DFT results

At the HSE06 level, As-site Te (TeAs) in orthorhombic In2Ga5As2Sb5 [Imm2] (1 in 4) (remark: doubtful) shows a ΔE_sub of 0.55 eV.
According to r2SCAN+rVV10, Sb-site Bi (BiSb) (4-fold site) in tetragonal La2Ni4GeSb3 [P-4m2] (1 in 12) has a ΔE_sub of 0.91 eV.
At the PBEsol level, Pb substituting for Y (6-fold site) in X2-Y2SiO5 [C2/c] (1 in 8) shows a ΔE_sub of 7.65 eV.
According to optB88-vdW, W-site vanadium in orthorhombic WMoS2Se2 [Pmn21] (1 in 4) (remark: doubtful: it includes the strain energy of another functional's geometry) has a ΔE_sub of -0.46 eV.
At the rev-vdW-DF2 level, Sb substituting for S (2-fold site) in a sheet of Sn2S3 (1 in 18) (remark: doubtful: it includes the strain energy of another functional's geometry) shows a ΔE_sub of 1.59 eV.
According to HSE06, Bi-site Ge (GeBi) (site 1 of 2) in orthorhombic BiO2 [Pnna] (1 in 16) (remark: doubtful: it includes the strain energy of another functional's geometry) has a ΔE_sub of 0.82 eV.
At the LDA level, Ge-site P (PGe) in monoclinic ordered Ge0.125Si0.875 [P2/c] (1 in 4) shows a ΔE_sub of 0.10 eV.
At the r2SCAN+SOC level, Ta-site Nb (NbTa) (site 4 of 4) in trigonal Ta4Cr2C3 [P3m1] (1 in 16) (remark: doubtful: it includes the strain energy of another functional's geometry) shows a ΔE_sub of 0.20 eV.